Q: What does r²SCAN give for post-perovskite Fe₂O₃ (Cmcm, no. 63) ((010) plane strained biaxially by +2.4%, remaining dimensions unchanged)?
A: The density of states within about 0.2 eV of the Fermi level is 0.157 states/eV per atom, the spin polarisation near the Fermi level is 76.95 %, the largest spin moment on one atom is 4.134 μB, the energy relative to the unstrained cell is 13.05 meV/atom and the mean in-plane stress, positive in tension is 9.460 GPa.
Experiment gives unstrained Fe2O3 (α, corundum, R-3c) an ordered moment of 5 μB (for Fe).

Q: What does HSE06 give for GeSiC (I-4m2) (remark: doubtful)?
A: The calculated band gap is 0.21 eV.

Q: What does PBEsol give for As₇In₈Sb (I4̄2m, no. 121)?
A: The formation energy is -0.17 eV/atom.

Q: What does r²SCAN give for GeMg₄O₈Si (F4̄3m, no. 216) ((001)-plane biaxial strain: +0.75%)?
A: The volume is 9.8 Å³/atom.